At the MACE-MPA-0 (machine-learned potential) level, RuCu (P4/mmm) shows a cell volume per atom of 13.0 A^3/atom.